Within r²SCAN on HSE06 geometries, Al on Zr's site next to a vacancy of O in monoclinic ZrO2 [P21/c] (charge 0, spin 1/2, on the O site with 3 Zr at a mean 2.09 Å, about C1 symmetry, nucleus: O with 3 Zr at 2.05 to 2.15 Å, 4.55 Å from the atom with the most spin) is found to have a quadrupolar coupling constant χ of oxygen-17 of 1.79 MHz and an integrated spin magnetization in the atom's Voronoi volume of 0.048 electrons.